DFT results

Y5Ag4Al (P4/mmm) by r²SCAN -> formation energy per atom -0.35 eV per atom
HoZrSb (I4/mmm) by r2SCAN+rVV10 -> interband ε_2 at 3 eV 12, interband ε_2 at 5 eV 10
CaYIr (F-43m) by r²SCAN -> Y 4d orbital occupancy per atom 2.0, normalized first moment of the occupied Y 4d projected density of states about E_F -2.05 eV, Ir 5d orbital occupancy per atom 8.5, normalized first moment of the occupied Ir 5d projected density of states about E_F -2.26 eV
NbMnB2 (Pnma) by r²SCAN -> zz component of the Nb electric-field-gradient tensor in its principal axis system 5.09 ×10²¹ V/m², asymmetry parameter η of the Nb EFG tensor 0.43, magnitude of the Nb quadrupole coupling constant 39.4 MHz, highest-frequency Nb NQR line 6.46 MHz, zz component of the Mn electric-field-gradient tensor in its principal axis system -2.73 ×10²¹ V/m², asymmetry parameter η of the Mn EFG tensor 0.85
La3Pt4Ga2 (C2/m) by r²SCAN -> La 5d orbital occupancy per atom 2.1, normalized first moment of the occupied La 5d projected density of states about E_F -2.84 eV, La 4f orbital occupancy per atom 0.2, normalized first moment of the occupied La 4f projected density of states about E_F -2.28 eV, Pt 5d orbital occupancy per atom 9.0, normalized first moment of the occupied Pt 5d projected density of states about E_F -3.31 eV
Ca3Co2Si4O14 (C2/c) by r2SCAN+U -> formation energy per atom -2.83 eV per atom
Rb3PaF8 (I4/mmm) by r²SCAN -> shortest Pa–F bond length 2.22 Å, shortest Rb–F bond length 2.83 Å
CdAs (Pbca) by r²SCAN -> CBM effective mass 0.24 mₑ